{"formula": "gaseous [MoF4]2", "xc": "ωB97M(2)//PBE0-D3(BJ)", "remark": "a ground state's spin is unsure", "energy of the broken-symmetry singlet relative to the quintet [kJ/mol]": 0.8}
{"formula": "gaseous [Mo(OEt)4]2", "xc": "PBE0-D3(BJ)", "remark": "a ground state's spin is unsure", "energy of the broken-symmetry singlet relative to the quintet [kJ/mol]": -11.2}